Computed values

wolframite-type GaTaO4 (P2/c), +1% biaxial strain in the (010) plane / PBEsol / energy relative to the unstrained cell: 2.347 meV/atom / mean in-plane stress, positive in tension: 3.522 GPa